Computed values

A lattice W atom given an initial recoil energy in WSe₂ (tungsten(IV) selenide) (2H, atom with 6 Se neighbours, 150-atom supercell, 0 K, lattice constants from r2SCAN+rVV10, PKA direction ≈3° from [101̄0], 65° from the direction to a bonded neighbour, path passing 1.5 Å from the W atom 2.9 Å along it, one MD run with a 29.7 eV PKA) was studied in PBEsol on r²SCAN geometries (remark: not checked against measurements), where its total formation energy of the relaxed residual defects equals 8.72 eV. Within r²SCAN molecular dynamics, a recoiling O atom in InGaZnO4 (layered, Ga/Zn-ordered structure, axes b < a < c, bonded to 2 Ga and 2 Zn, 182-atom cell at 0 K, kicked along [-0.03 -1 -0.16], 44° from pointing at a bonded neighbour, on a line that passes 0.7 Å from the Ga atom 3.9 Å ahead) (remark: not checked against measurements) is found to have a stored defect energy after relaxation (17.2 eV PKA) of 6.19 eV. A lattice N atom given an initial recoil energy in BN (boron nitride) (F4̄3m) (4-fold coordinated by B, 184 atoms in the cell, 0 K, knock-on direction ≈3° from [111] and 68° from an outward bond vector, B atom 4.7 Å ahead and 0.2 Å off that line, one run with recoil energy 32.6 eV) was studied in HSE06 on r²SCAN geometries (remark: not checked against measurements), where its total formation energy of the relaxed residual defects equals 14.46 eV. A recoiling Mo atom in MoS2 (2H polytype, bonded to 6 S, 150-atom cell at 0 K, at r2SCAN+rVV10's lattice, kicked about 3° off [-1010], 38° from pointing at a bonded neighbour, on a line that passes 1.5 Å from the S atom 1.9 Å ahead) was studied in r²SCAN molecular dynamics (remark: not checked against measurements), where its stored defect energy after relaxation (46.9 eV PKA) equals 8.80 eV and its stored defect energy after relaxation (51.4 eV PKA) equals 11.62 eV. Within DFT-r2SCAN, a lattice Si atom given an initial recoil energy in Si₂N₂O (disilicon dinitride oxide) (sinoite structure, c < b < a, PKA bonded to 3 N and 1 O, 200-atom cell, 0 K, recoil along [-0.32 1 -0.84], 36° from the nearest bond direction, impact parameter 1.0 Å to the O atom 3.6 Å ahead, single trajectory at E_PKA = 61.6 eV) (remark: not checked against measurements) is found to have a total formation energy of the relaxed residual defects of 6.62 eV. Within DFT-r2SCAN, a lattice Al atom given an initial recoil energy in AlN (aluminium nitride) (P6₃mc) (wurtzite phase, 97.2 eV PKA bonded to 4 N, 192 atoms, T = 0 K, launched ~3° off [101̄0] and 59° off the vector to a bonded neighbor, aimed to miss the N atom 3.6 Å ahead by 0.5 Å, one MD run) (remark: not checked against measurements) is found to have a total formation energy of the relaxed residual defects of 11.48 eV. A recoiling Te atom in Sb2Te3 (tetradymite structure, bonded to 3 Sb, 140-atom cell at 0 K, at r2SCAN+rVV10's lattice, kicked about 3° off [000-1], 121° from pointing at a bonded neighbour, on a line that passes 2.2 Å from the Sb atom 4.8 Å ahead, one trajectory after a recoil of 10.9 eV) was studied in PBEsol on r²SCAN geometries (remark: not checked against measurements), where its total formation energy of the relaxed residual defects equals 2.39 eV. Within HSE06 on r²SCAN geometries, a lattice Ga atom given an initial recoil energy in GaP (gallium monophosphide) (F4̄3m) (E_recoil = 13.1 eV, single run, T = 0 K, N = 144 atoms, CN = 4 (P), PKA direction [-1 1 0.2], 43° off the PKA→P bond vector, impact parameter b = 0.5 Å to Ga 3.8 Å ahead) (remark: not checked against measurements) is found to have a total formation energy of the relaxed residual defects of 6.54 eV. Within HSE06 on r²SCAN geometries, a lattice Al atom given an initial recoil energy in Al₂O₃ (aluminum(III) oxide) (corundum lattice, 190-atom box at 0 K, 15.7 eV transferred to an atom with 6 bonds to O, knock-on direction roughly 3° from [0001̄], 61° from heading straight at a bonded atom, Al atom 3.8 Å ahead lying 0.2 Å off the initial line of flight, single simulation) (remark: not checked against measurements) is found to have a total formation energy of the relaxed residual defects of 2.23 eV. Within DFT-r2SCAN, a lattice In atom given an initial recoil energy in ordered In₀.₅Ga₀.₅As (CuAu-ordered zinc-blende lattice, recoiling atom coordinated by 4 As, 144-atom supercell at 0 K, launched along [-0.48 -0.73 1] (14° from the nearest bonded neighbour), 0.6 Å impact parameter on the As atom 2.5 Å ahead, one trajectory, recoil energy 10.9 eV) (remark: not checked against measurements) is found to have a total formation energy of the relaxed residual defects of 5.09 eV. Within r²SCAN molecular dynamics, a lattice N atom given an initial recoil energy in GaN (gallium mononitride) (P6₃mc) (B4 (wurtzite) structure, knock-on atom with 4 bonds to Ga, 192-atom box at 0 K, knock-on direction [0.11 0.08 -0.19 -1], 10° from aiming at a first neighbour, Ga atom at forward distance 1.9 Å and lateral offset 0.3 Å) (remark: not checked against measurements) is found to have a stored defect energy after relaxation (32.6 eV PKA) of 8.18 eV and a stored defect energy after relaxation (35.7 eV PKA) of 8.15 eV. Within HSE06 on r²SCAN geometries, a recoiling Sb atom in GaSb (F-43m) (bonded to 4 Ga, 144-atom cell at 0 K, kicked along [0.17 -1 0.01], 48° from pointing at a bonded neighbour, on a line that passes 1.8 Å from the Ga atom 4.8 Å ahead, one trajectory after a recoil of 15.7 eV) (remark: not checked against measurements) is found to have a total formation energy of the relaxed residual defects of 1.56 eV.